Simulation summary

Cu on Hf's site in monoclinic HfO2 in P21/c (charge -1, spin 1, about C1 symmetry, nucleus: Hf with 7 O at 2.03 to 2.26 Å, 3.79 Å from the atom with the most spin) was studied in PBEsol on HSE06 geometries (remark: hardly checked against measurements for such a metal; the ground state is unsure; the isotropic part lacks core polarization), where its isotropic hyperfine coupling constant of ¹⁷⁷Hf equals 14.6 MHz and its dipolar ¹⁷⁷Hf hyperfine coupling constant T (A∥ = a_iso + 2T) equals 1.43 MHz.

Within HSE, O_i in HfZrO4 in Pc (polar orthorhombic phase, Hf and Zr in alternate (001) planes, charge +1, spin 1/2, about C1 symmetry, nucleus: Hf with 7 O at 2.04 to 2.22 Å, 2.14 Å from the atom with the most spin) (remark: this charge is never the stable one; the isotropic part lacks core polarization) is found to have an isotropic hyperfine coupling constant of ¹⁷⁷Hf of -3.78 MHz and a dipolar ¹⁷⁷Hf hyperfine coupling constant T (A∥ = a_iso + 2T) of 0.64 MHz.

Vac_Hf in HfSiO4 in I41/amd (charge +1, spin 1/2, about C1 symmetry, nucleus: Hf with 8 O at 2.09 to 2.28 Å, 4.56 Å from the atom with the most spin) was studied in PBEsol on HSE06 geometries (remark: the state is in doubt; the isotropic part lacks core polarization), where its isotropic hyperfine coupling constant of ¹⁷⁷Hf equals -1.54 MHz and its dipolar ¹⁷⁷Hf hyperfine coupling constant T (A∥ = a_iso + 2T) equals 0.06 MHz.